Computed values

optB88-vdW run on Hf7ZrSi8 [Cm] (remark: doubtful: it includes the strain energy of another functional's geometry) finished: mixing enthalpy with respect to Pnma HfSi and Pnma ZrSi = 0.112 meV per atom